First-principles data

## a bilayer of PtSSe (S-Pt-Se from the bottom) on HfS2 in AbC CaB stacking, sites lettered from the bottom, anions in capitals, strained to a common lattice
DFT-LDA results
remark: not checked against measurements
stacking energy relative to AbC AbC: 96.91 meV per unit cell
perpendicular distance between facing atomic planes of neighbouring layers: 3.452 Å
out-of-plane potential difference (top minus bottom, in vacuum): 797.9 mV

## bilayer of PtSSe (Se-Pt-S from the bottom) on PtSSe (S-Pt-Se from the bottom) with its upper layer shifted 5/12 of the cell's long diagonal from AbC CaB stacking, labels start at the bottom plane, capital letters mark anions, AbC AbC stacking sits at 1/3
r2SCAN+rVV10 results
remark: not checked against measurements
stacking energy relative to AbC AbC: 10.50 meV per unit cell
perpendicular distance between facing atomic planes of neighbouring layers: 3.190 Å

## parallel heterobilayer of MgCl2 on PtS2 with AbC BcA stacking, site letters run upward, cations lowercase and anions uppercase, layers constrained to equal in-plane lattice constants
optB86b-vdW results
remark: not checked against measurements
stacking energy relative to AbC AbC: 2.34 meV per unit cell
perpendicular distance between facing atomic planes of neighbouring layers: 3.095 Å
out-of-plane potential difference (top minus bottom, in vacuum): 145.7 mV
interlayer shear mode frequency in the rigid-layer approximation: 18.1 cm⁻¹
out-of-plane rigid-layer mode frequency: 37.4 cm⁻¹

## a bilayer of BiTeI (Te-Bi-I from the bottom) midway between AbC AbC and AbC BcA stacking, sites lettered from the bottom, anions in capitals
DFT-LDA results
remark: not checked against measurements
stacking energy relative to AbC AbC: 33.10 meV per unit cell
perpendicular distance between facing atomic planes of neighbouring layers: 3.195 Å
out-of-plane potential difference (top minus bottom, in vacuum): -633.3 mV